First-principles data

When neutral interstitial P ($\mathrm{P_{i}}$) in Al$_3$As$_4$Ga$_4$P$_3$ in R3m (42-atom cell) is calculated with AK13 (remark: doubtful), the net spin moment of the cell is 0.335 μB and the largest spin moment on one atom is 0.053 μB.